dissociative attachment of a free electron to YF3 (gas phase, products YF2⁻ and F) by CCSD(T)//ωB97X-D3(BJ) (remark: not checked against measurements) => minimum energy thermochemically required for the reaction at 0 K 5.35 eV
the gas-phase dissociative ionization e⁻ + TeO2(OH)2 → TeO(OH)2 + O⁺ + 2 e⁻ by ωB97M-V//ωB97X-D3(BJ) (remark: not checked against measurements) => minimum energy thermochemically required for the reaction at 0 K 15.80 eV
gas-phase ion-pair formation e⁻ + Mg(OH)(OtBu) → Mg(OtBu)⁺ (rearranged) + OH⁻ + e⁻ by PBE0-D3(BJ)//ωB97X-D3(BJ) (remark: not checked against measurements) => minimum energy thermochemically required for the reaction at 0 K 9.92 eV
dissociative ionization of gas-phase OsOF2 by electron impact to give OsF2⁺ + O + 2e⁻ by PBE0-D3(BJ)//ωB97X-D3(BJ) (remark: not checked against measurements) => minimum energy thermochemically required for the reaction at 0 K 15.23 eV
gas-phase dissociative attachment (e + ReO(NH2) → NH2⁻ + ReO) by CCSD(T)//ωB97X-D3(BJ) (remark: not checked against measurements; some of this molecule's thresholds have a large triples correction; a ground state's spin is unsure; lacks the spin-orbit correction) => minimum energy thermochemically required for the reaction at 0 K 3.39 eV
gas-phase dissociative ionization e⁻ + GeMe2F → GeMe2 + F⁺ + 2 e⁻ by CCSD(T)//ωB97X-D3(BJ) (remark: not checked against measurements; a structure keeps a stray imaginary mode) => minimum energy thermochemically required for the reaction at 0 K 21.68 eV
gas-phase ion-pair formation e⁻ + Al(vinyl) → Al⁺ + C2H3⁻ + e⁻ by ωB97M-V//ωB97X-D3(BJ) (remark: not checked against measurements) => minimum energy thermochemically required for the reaction at 0 K 8.45 eV
gas-phase reaction e + POI → PO + I⁺ + 2e by ωB97M-V//ωB97X-D3(BJ) (remark: not checked against measurements) => minimum energy thermochemically required for the reaction at 0 K 12.58 eV
the gas-phase dissociative electron attachment e⁻ + ZnMeI → ZnMe + I⁻ by B2GP-PLYP-D3(BJ)//ωB97X-D3(BJ) (remark: not checked against measurements) => minimum energy thermochemically required for the reaction at 0 K 0.54 eV
gas-phase dissociative electron attachment e⁻ + WMe3 → WMe2 + CH3⁻ by PBE0-D3(BJ)//ωB97X-D3(BJ) (remark: not checked against measurements) => minimum energy thermochemically required for the reaction at 0 K 3.03 eV
gas-phase dissociative ionization e⁻ + TaCl3(OMe) → TaCl3 + OCH3⁺ (rearranged) + 2 e⁻ by PBE0-D3(BJ)//ωB97X-D3(BJ) (remark: not checked against measurements; a ground state's spin is unsure) => minimum energy thermochemically required for the reaction at 0 K 11.79 eV
gas-phase reaction e + FeOF2 → FeOF + F⁺ + 2e by PBE0-D3(BJ)//ωB97X-D3(BJ) (remark: not checked against measurements; the double hybrid and the other functionals disagree; a ground state's spin is unsure) => minimum energy thermochemically required for the reaction at 0 K 20.84 eV